Simulation summary

TiOs<sub>2</sub>Ge (space group Fm-3m); MS-PBEl; density of states N(E) averaged over approximately E<sub>F</sub> ± 0.2 eV: 0.020 states/eV per atom
Cs<sub>2</sub>CoS<sub>2</sub>F (space group P-3m1); r2SCAN+rVV10; calculated VBM–CBM gap: 1.35 eV